Formula & Space group & Functional & DOS near E$_{F}$ (about ±0.4 eV) [states/eV per atom] \\
\hline
Ta3Ge2Si4 & C222 & WC & 0.306 \\